First-principles data

r²SCAN+rVV10 run on CsGdCdTe3 [No. 63] finished: band gap pressure coefficient = 4.1 meV/GPa, computed volumetric deformation potential of the energy gap = -0.08 eV, computed rate of change of the minimum vertical gap with the natural logarithm of volume = -0.30 eV, logarithmic volume derivative of the magnetic moment = 0.01, bulk modulus of elasticity = 20.2 GPa
r2SCAN run on Al2GeS4 [No. 12] finished: band gap pressure coefficient = -34.7 meV/GPa, computed volumetric deformation potential of the energy gap = 2.38 eV, computed rate of change of the minimum vertical gap with the natural logarithm of volume = 5.02 eV, bulk modulus of elasticity = 68.5 GPa
r2SCAN run on NaHF2 [No. 58] finished: band gap pressure coefficient = 110 meV/GPa, computed volumetric deformation potential of the energy gap = -3.98 eV, computed rate of change of the minimum vertical gap with the natural logarithm of volume = -4.22 eV, bulk modulus of elasticity = 36.2 GPa
r2SCAN run on BaLu2O4 [No. 227] finished: band gap pressure coefficient = 17.6 meV/GPa, computed volumetric deformation potential of the energy gap = -2.11 eV, computed rate of change of the minimum vertical gap with the natural logarithm of volume = -2.43 eV, bulk modulus of elasticity = 120 GPa
r2SCAN run on Zr2Pt2AlBi [No. 122] finished: band gap pressure coefficient = 12.6 meV/GPa, computed volumetric deformation potential of the energy gap = -1.70 eV, computed rate of change of the minimum vertical gap with the natural logarithm of volume = -1.70 eV, bulk modulus of elasticity = 135 GPa
r²SCAN+rVV10 run on SrAu2F12 [No. 115] finished: band gap pressure coefficient = -73.3 meV/GPa, computed volumetric deformation potential of the energy gap = 1.33 eV, computed rate of change of the minimum vertical gap with the natural logarithm of volume = 1.33 eV, bulk modulus of elasticity = 18.1 GPa
r2SCAN run on Ag2CrS2F [No. 164] finished: band gap pressure coefficient = 0.9 meV/GPa, computed volumetric deformation potential of the energy gap = -0.08 eV, computed rate of change of the minimum vertical gap with the natural logarithm of volume = -0.08 eV, logarithmic volume derivative of the magnetic moment = 0.28, bulk modulus of elasticity = 83.6 GPa
r2SCAN run on BaZnSi3O8 [P-1] finished: band gap pressure coefficient = 34.3 meV/GPa, computed volumetric deformation potential of the energy gap = -2.70 eV, computed rate of change of the minimum vertical gap with the natural logarithm of volume = -2.72 eV, bulk modulus of elasticity = 78.7 GPa
r2SCAN run on MgAl4S7 [Pmn21] finished: band gap pressure coefficient = -1.3 meV/GPa, computed volumetric deformation potential of the energy gap = 0.03 eV, computed rate of change of the minimum vertical gap with the natural logarithm of volume = 0.13 eV, bulk modulus of elasticity = 26.8 GPa
r2SCAN run on BiCuSF2 [Cmcm] finished: band gap pressure coefficient = -20.3 meV/GPa, computed volumetric deformation potential of the energy gap = 0.73 eV, computed rate of change of the minimum vertical gap with the natural logarithm of volume = 0.73 eV, bulk modulus of elasticity = 36.3 GPa
r²SCAN+rVV10 run on La2SeS2 [No. 71] finished: band gap pressure coefficient = -32.8 meV/GPa, computed volumetric deformation potential of the energy gap = 1.65 eV, computed rate of change of the minimum vertical gap with the natural logarithm of volume = 2.19 eV, bulk modulus of elasticity = 50.3 GPa
r²SCAN+U run on KMnCl3 [Pnma] finished: band gap pressure coefficient = -20.2 meV/GPa, computed volumetric deformation potential of the energy gap = 0.68 eV, logarithmic volume derivative of the magnetic moment = 0.08, bulk modulus of elasticity = 33.8 GPa
r²SCAN+rVV10 run on C11H12CoN2O4 [No. 2] finished: band gap pressure coefficient = -16.8 meV/GPa, computed volumetric deformation potential of the energy gap = 0.24 eV, computed rate of change of the minimum vertical gap with the natural logarithm of volume = 0.17 eV, logarithmic volume derivative of the magnetic moment = 0.01, bulk modulus of elasticity = 14.4 GPa
r²SCAN+rVV10 run on C20H32CdN4O6S2 [No. 2] finished: band gap pressure coefficient = -85.4 meV/GPa, computed volumetric deformation potential of the energy gap = 1.28 eV, computed rate of change of the minimum vertical gap with the natural logarithm of volume = 1.34 eV, bulk modulus of elasticity = 15.0 GPa
r²SCAN+rVV10 run on C12H8Cl3NO2S [No. 2] finished: band gap pressure coefficient = -80.9 meV/GPa, computed volumetric deformation potential of the energy gap = 0.84 eV, computed rate of change of the minimum vertical gap with the natural logarithm of volume = 0.98 eV, bulk modulus of elasticity = 10.4 GPa
r²SCAN+rVV10 run on ordered Ba0.2Ca0.8Te [No. 12] finished: band gap pressure coefficient = -69.0 meV/GPa, computed volumetric deformation potential of the energy gap = 2.69 eV, computed rate of change of the minimum vertical gap with the natural logarithm of volume = 1.81 eV, bulk modulus of elasticity = 39.0 GPa
r²SCAN+rVV10 run on H2O [No. 36] finished: band gap pressure coefficient = 11.9 meV/GPa, computed volumetric deformation potential of the energy gap = -0.18 eV, computed rate of change of the minimum vertical gap with the natural logarithm of volume = -0.95 eV, bulk modulus of elasticity = 15.1 GPa; vs experimental value: H2O (ice I, P63/mmc): bulk modulus = 8.72 GPa (257 K, adiabatic)
r2SCAN run on ZnInON [No. 26] finished: band gap pressure coefficient = 18.9 meV/GPa, computed volumetric deformation potential of the energy gap = -2.55 eV, computed rate of change of the minimum vertical gap with the natural logarithm of volume = -2.35 eV, bulk modulus of elasticity = 135 GPa
r²SCAN+U run on NaTiO2 [C2/m] finished: band gap pressure coefficient = -25.2 meV/GPa, computed volumetric deformation potential of the energy gap = 2.87 eV, computed rate of change of the minimum vertical gap with the natural logarithm of volume = 1.95 eV, logarithmic volume derivative of the magnetic moment = 0.35, bulk modulus of elasticity = 114 GPa
r²SCAN+rVV10 run on BiSbOS2 [No. 129] finished: band gap pressure coefficient = -18.5 meV/GPa, computed volumetric deformation potential of the energy gap = 1.17 eV, bulk modulus of elasticity = 63.0 GPa
r²SCAN+rVV10 run on C13H5F5O2 [No. 4] finished: band gap pressure coefficient = -69.3 meV/GPa, computed volumetric deformation potential of the energy gap = 0.89 eV, computed rate of change of the minimum vertical gap with the natural logarithm of volume = 0.89 eV, bulk modulus of elasticity = 12.8 GPa
r2SCAN run on Gd2ZrO5 [No. 63] finished: band gap pressure coefficient = 3.7 meV/GPa, computed volumetric deformation potential of the energy gap = -0.53 eV, computed rate of change of the minimum vertical gap with the natural logarithm of volume = -0.58 eV, logarithmic volume derivative of the magnetic moment = 0.02, bulk modulus of elasticity = 144 GPa
r²SCAN+rVV10 run on BaMg2BiSb [No. 156] finished: band gap pressure coefficient = -15.8 meV/GPa, computed volumetric deformation potential of the energy gap = 0.62 eV, computed rate of change of the minimum vertical gap with the natural logarithm of volume = -3.34 eV, bulk modulus of elasticity = 38.9 GPa
r²SCAN+rVV10 run on Sr2Te2S5 [P-1] finished: band gap pressure coefficient = -39.8 meV/GPa, computed volumetric deformation potential of the energy gap = 1.21 eV, computed rate of change of the minimum vertical gap with the natural logarithm of volume = 0.87 eV, bulk modulus of elasticity = 30.3 GPa